Computed values

Task: estimate the PBEsol+U result for BiGd$_{2}$O$_{2}$ (I4/mmm, no. 139).
Answer: calculated band gap 0.0 eV